First-principles data

[optB88-vdW//r²SCAN+rVV10] a-HfO₂ slab with 6.7 surface OH per nm², reaction O-H* + Hf(MeCp)2Me(OMe) → O-Hf(MeCp)2(OMe)* + CH4 (Hf(MeCp)2Me(OMe) = methoxo(methyl)bis(methylcyclopentadienyl)hafnium) at a full inhibitor layer of butanethiol (bound by BuSH + OH* → C4H9S* + H2O; 3.3 per nm²), surface cell area 1.19 nm² (remark: not checked against measurements; a surface atom is drawn up, over an unknown barrier; an unconfirmed saddle; one patch of a glass that a learned potential made): TS energy relative to separated reactants = 1.40 eV, activation barrier from the adsorbed state = 2.72 eV, shift of the transition-state energy by the inhibitor, inhibited less uninhibited surface, each at its best site = 2.05 eV
[r²SCAN+rVV10] a-SiO₂ slab with 4.1 surface OH per nm², reaction O-H* + HfCp2Cl2 → O-Hf(C5H5)Cl2* + CpH (HfCp2Cl2 = dichlorobis(cyclopentadienyl)hafnium), surface cell area 1.45 nm² (remark: this method missed its lab check on barriers; a higher saddle may lie on the way; one patch of a glass that a learned potential made; the slab has a lower form): TS energy relative to separated reactants = 0.07 eV
[r²SCAN+rVV10] a-Si₃N₄ with an areal density of 4.3 per nm² for NH₂ and 4.3 per nm² for NH, reaction [C4H6O2]H* + RuO4 → [C4H6O2]ORuO2(OH)* at a full inhibitor layer of butanoic acid (bound by nPrCOOH + NH2* → C4H7O2* + NH3; 4.3 per nm²), surface cell area 1.16 nm² (remark: not checked against measurements; its edge-sharing tetrahedra may be unusually reactive; one patch of a glass that a learned potential made; the slab has a lower form): TS energy relative to separated reactants = 0.62 eV, activation barrier from the adsorbed state = 1.22 eV, energy of the adsorbed products relative to the separated reactants = -1.27 eV
[rev-vdW-DF2//r²SCAN+rVV10] clean Ru(0001), reaction [C2H5S]* + Hf(NMe2)4 → NMe2* + [C2H5S]Hf(NMe2)3 (Hf(NMe2)4 = tetrakis(dimethylamido)hafnium) at a full inhibitor layer of ethanethiol (bound by EtSH → C2H5S* + ½ H2; 6.3 per nm²), less one molecule per cell,, surface cell area 1.57 nm² (remark: not checked against measurements; from a constrained structure, not a true saddle): TS energy relative to separated reactants = 3.10 eV, activation barrier from the adsorbed state = 3.65 eV
[rev-vdW-DF2//r²SCAN+rVV10] bare TiN(100), reaction [C5H4N]* + Ru(PhEt)(Et-chd) → [C5H4N]Ru(PhEt)* + Et-chd (Ru(PhEt)(Et-chd) = (1-ethyl-1,4-cyclohexadiene)(ethylbenzene)ruthenium) at a full inhibitor layer of pyridine (bound by pyridine → C5H4N* + ½ H2; 4.5 per nm²), 1.78 nm² cell (remark: not checked against measurements; from a constrained structure, not a true saddle): TS energy relative to separated reactants = 5.71 eV
[r²SCAN+rVV10] bare Mo(110), reaction [C4H9S]* + SiH2(NEt2)2 → NEt2* + [C4H9S]SiH2(NEt2) (SiH2(NEt2)2 = bis(diethylamino)silane) at a full inhibitor layer of butanethiol (bound by BuSH → C4H9S* + ½ H2; 5.9 per nm²), less one molecule per cell,, 1.54 nm² cell (remark: not checked against measurements; from a constrained structure, not a true saddle): TS energy relative to separated reactants = 4.44 eV, activation barrier from the adsorbed state = 4.91 eV
[rev-vdW-DF2//r²SCAN+rVV10] clean W(110), reaction [C2H6N]* + HfCp2Me2 → Me* + [C2H6N]Hf(C5H5)2Me (HfCp2Me2 = bis(cyclopentadienyl)dimethylhafnium) at a full inhibitor layer of bis(dimethylamino)dimethylsilane (bound by SiMe2(NMe2)2 → SiC4H12N* + C2H6N*; 1.3 per nm²), surface cell area 1.48 nm² (remark: not checked against measurements): TS energy relative to separated reactants = 1.51 eV, activation barrier from the adsorbed state = 2.14 eV, energy of the adsorbed products relative to the separated reactants = -0.43 eV, overall reaction energy, separated reactants to separated products = 0.28 eV
[rev-vdW-DF2 on r²SCAN+rVV10 geometries] fluorine-doped silicate glass (SiOF) with 7 at% F (Si₃₆F₈O₆₈ supercell), reaction Si-O + H2O → Si-OH + H-O of one molecule with one Si-O bond, for cleavage of one 1.63 Å bond chosen for its low transition- and final-state energies, with attack on Si bound to 4 O and the leaving O bridging 2 Si at 123° (remark: barely checked against measurements; the glass is a bond-switching model; probably about 0.2 eV too low, to judge by coupled cluster on molecules): TS energy (relative to the isolated molecule and bare glass) = 0.40 eV, ETS − E(lowest state of the molecule beside the bond) = 0.69 eV
[r²SCAN+rVV10] bare TiSi₂(001) in the C54 phase, reaction Ru(dmpd)2 → C14H21Ru* + H* (by C-H scission; Ru(dmpd)2 = bis(2,4-dimethylpentadienyl)ruthenium), surface cell area 1.57 nm² (remark: this method missed its lab check on barriers; a higher saddle may lie on the way; other bonds change too; the slab has a lower form): TS energy relative to separated reactants = -2.40 eV
[HSE06-D3(BJ)//r²SCAN+rVV10] amorphous Al2O3 with 7.2 OH per nm², reaction [C5H7O2]* + MoOCl4 → Cl* + [C5H7O2]MoOCl3* at a full inhibitor layer of acetylacetone (enol) (bound by Hacac + OH* → C5H7O2* + H2O; 3.6 per nm²), 1.11 nm² cell (remark: not checked against measurements; a higher saddle may lie on the way; an unconfirmed saddle; one patch of a glass that a learned potential made; the slab has a lower form): TS energy relative to separated reactants = 2.21 eV
[r²SCAN+rVV10] bare Cu(111), reaction Hf(OtBu)4 → Hf(OtBu)3* + OtBu* (Hf(OtBu)4 = tetrakis(tert-butoxo)hafnium) at a full inhibitor layer of 3-hexyne (bound by hexyne → C6H9* + ½ H2; 2.7 per nm²), 1.48 nm² cell (remark: not checked against measurements; a higher saddle may lie on the way; an unconfirmed saddle): TS energy relative to separated reactants = 2.79 eV, activation barrier from the adsorbed state = 3.84 eV, shift of the transition-state energy by the inhibitor, inhibited less uninhibited surface, each at its best site = 3.82 eV